BaZnGaF7 in P21/c, gap: HSE06, wavelength: 589, thickness: 500 by r2SCAN with independent particles and HSE06's gap → polarization-dependent absorption edge shift 0.18 eV, linear absorption coefficient at a wavelength of 589 nm 0.00 per μm, photovoltaic efficiency limit for an absorber thickness of 500 nm 0.0 %, electronic contribution to the relative permittivity at the independent-particle level 2.26, V-number 103.3
TiHf₃Pb₄O₁₂ in Pm, gap: own, wavelength: 589, thickness: 500 by r2SCAN with independent particles and r2SCANh's gap → polarization-dependent absorption edge shift 0.05 eV, linear absorption coefficient at a wavelength of 589 nm 0.00 per μm, photovoltaic efficiency limit for an absorber thickness of 500 nm 0.0 %, electronic contribution to the relative permittivity at the independent-particle level 5.36, V-number 23.0
GaMgAgSe₃ in Cm by r2SCAN+rVV10 with independent particles and HSE06's gap → polarization-dependent absorption edge shift 0.71 eV, electronic contribution to the relative permittivity at the independent-particle level 6.08, photovoltaic efficiency limit for an absorber thickness of 500 nm 26.1 %, linear absorption coefficient at a wavelength of 589 nm 4.01 per μm
SnCaI₄ in C2/m, gap: HSE06, wavelength: 248, thickness: 500 by r2SCAN with independent particles and HSE06's gap → polarization-dependent absorption edge shift 0.39 eV, linear absorption coefficient at a wavelength of 248 nm 69.43 per μm, photovoltaic efficiency limit for an absorber thickness of 500 nm 2.7 %, electronic contribution to the relative permittivity at the independent-particle level 4.60, V-number 10.1
Cu2AlBSe4 in I-4, gap: HSE06, wavelength: 800, thickness: 500 by r2SCAN with independent particles and HSE06's gap → polarization-dependent absorption edge shift 0.15 eV, linear absorption coefficient at a wavelength of 800 nm 0.00 per μm, photovoltaic efficiency limit for an absorber thickness of 500 nm 7.0 %, electronic contribution to the relative permittivity at the independent-particle level 7.05
Zr₂HfN₄ in Pnma by r2SCAN with independent particles and HSE06's gap → polarization-dependent absorption edge shift 0.22 eV, electronic contribution to the relative permittivity at the independent-particle level 8.52, photovoltaic efficiency limit for an absorber thickness of 500 nm 15.1 %, linear absorption coefficient at a wavelength of 589 nm 0.15 per μm
monoclinic lanthanum oxyorthosilicate, gap: own, wavelength: 589, thickness: 500 by r2SCAN with independent particles and r2SCAN0's gap → polarization-dependent absorption edge shift 0.09 eV, linear absorption coefficient at a wavelength of 589 nm 0.00 per μm, photovoltaic efficiency limit for an absorber thickness of 500 nm 0.0 %, electronic contribution to the relative permittivity at the independent-particle level 3.25, V-number 63.0
In2GeTe in I-42d, gap: HSE06, wavelength: 589, thickness: 500 by r2SCAN with independent particles and HSE06's gap → polarization-dependent absorption edge shift 0.11 eV, linear absorption coefficient at a wavelength of 589 nm 38.16 per μm, photovoltaic efficiency limit for an absorber thickness of 500 nm 8.7 %, electronic contribution to the relative permittivity at the independent-particle level 13.47
cadmium tetraphosphide in P2₁/c by r2SCAN with independent particles and HSE06's gap → polarization-dependent absorption edge shift 0.52 eV, electronic contribution to the relative permittivity at the independent-particle level 10.65
ZnInGaSe4 in I-4, gap: own, wavelength: 589, thickness: 500 by r2SCAN with independent particles and r2SCANh's gap → polarization-dependent absorption edge shift 0.07 eV, linear absorption coefficient at a wavelength of 589 nm 0.00 per μm, photovoltaic efficiency limit for an absorber thickness of 500 nm 15.7 %, electronic contribution to the relative permittivity at the independent-particle level 6.59
Ru₂Cd₃O₉ in P1̄ by r2SCAN with independent particles and HSE06's gap → polarization-dependent absorption edge shift 0.02 eV, electronic contribution to the relative permittivity at the independent-particle level 7.39, photovoltaic efficiency limit for an absorber thickness of 30 nm 19.0 %, linear absorption coefficient at a wavelength of 589 nm 21.89 per μm
Cd4BeSe5 in I-4 by r2SCAN with independent particles and G0W0's gap → polarization-dependent absorption edge shift 0.02 eV, electronic contribution to the relative permittivity at the independent-particle level 5.88, linear absorption coefficient at a wavelength of 589 nm 0.00 per μm